DFT results

2H-AlN, (Hf_Al + N_i) complex, charge +1, spin 1/2, about C1 symmetry, nucleus: Al with 4 N at 1.85 to 1.87 Å, 2.75 Å from the atom with the most spin
functional: PBEsol on HSE06 geometries
remark: the isotropic part lacks core polarization
isotropic hyperfine parameter a for ²⁷Al: 59.3 MHz
²⁷Al anisotropic hyperfine constant b (A∥ = a + 2b): 7.24 MHz